At the HSE06 ΔSCF on r2SCAN+rVV10 geometries level, a surface Al atom (bonded to 3 O, and to O of the adsorbate; 0.6 Å below the adsorbate-free surface's top heavy atom) beside reacted H2O (split into OH (on Al) and H (on O)) on bare non-crystalline Al₂O₃ (surface coverage 0.90 nm⁻²) (remark: one small patch, and a learned potential made the glass; its calibration, in a metal, may not carry over; other products may be lower) shows a core-level Al 2p3/2 binding energy (from the vacuum level of the adsorbate-free surface, calibrated to one measured line) of 80.13 eV.